Calculated properties

Compound; Symmetry; Case; Method; Remark; Result
MgAu2Zn; Immm; -; DFT (PBEsol); -; density of states within about 0.4 eV of the Fermi level 0.242 states/eV per atom
AlHfNZr₂; Cmcm, #63; -; r2SCAN+D3(BJ)-ATM; -; volume 17.1 Å³/atom
AsBe₄N₆Sb; Cm, #8; -; HSE06 hybrid DFT; -; "hole mass (harmonic mean over directions) 0.683 m_e; energy of mixing from Be2SbN3 and Be2AsN3 in the Cmc21 structure 9.059 meV/atom"
Cr₃Hf; C2/m, #12; substitutional Ti on the Hf site (16-fold site), 1/9 substitution; DFT (PBEsol); -; density of states within about 0.4 eV of the Fermi level 0.806 states/eV per atom
Ir₇Rh; Fm3̄m, #225; substitutional Pt on the Ir site (next to 10 Ir and 2 Rh), 1/28 substitution; TM; -; density of states within about 0.4 eV of the Fermi level 1.009 states/eV per atom
La₃O₆Sc; Amm2, #38; substitutional Cl on the O site (next to 2 Sc), 1/18 substitution; r2SCAN meta-GGA; -; "net spin moment of the cell 1 μB; largest spin moment on one atom 0.115 μB"
Al₅Mn₂V; I4/mmm, #139; -; SevenNet-0 (machine-learned potential); doubtful: it relaxed to a cell whose proportions differ from the given one's by over 8%; "elastic constant C44 54.11 GPa; Poisson's ratio (Hill average) 0.396; longitudinal speed of sound in a polycrystal 5.869 km/s; transverse speed of sound in a polycrystal 2.437 km/s; elastic Debye temperature 341.3 K"
Fe₈GaNbTa₂; P3m1, #156; neutral Fe vacancy (site 4 of 4), 36-atom supercell, elemental reference states; PET-OMat-S (machine-learned potential); -; formation energy 1.72 eV
Ti5TaAl6; Cmmm; neutral Ti vacancy (next to 8 Al, 1 Ta and 3 Ti), 36-atom cell, from the pure elements; HSE06 hybrid DFT; doubtful: it includes the strain energy of another functional's geometry; formation energy 2.41 eV
BaSrRhGe; R3m; -; DFT (PBEsol); -; density of states within about 0.4 eV of the Fermi level 0.918 states/eV per atom
AlLa₁₂Sn₃; P4/mmm, #123; neutral Ne at an interstitial site, 32-atom supercell, elemental reference states; OFR2; doubtful: it includes the strain energy of another functional's geometry; formation energy 2.57 eV
Mo₄S₄SeTe₃; Cm, #8; neutral Te antisite on the Mo site (next to 4 S and 2 Te), 24-atom supercell, elemental reference states; r2SCAN+rVV10; doubtful: it includes the strain energy of another functional's geometry; formation energy 5.22 eV